First-principles data

crystal & space group & system & theory & result \\
\hline
GaSb$_3$S$_3$Te$_3$ & Pm, no. 6 & -1.5% uniaxial strain along [010], other dimensions held & r²SCAN+D3(BJ) & reflectance at 589 nm 54.21 %; refractive index at 589 nm 4.626; extinction coefficient at 589 nm 2.959; refractive index at 193 nm 1.201; extinction coefficient at 193 nm 1.727 \\
Sr3NbFe2S9 & P-3m1 & - & r²SCAN & net moment 0.56 μB/atom \\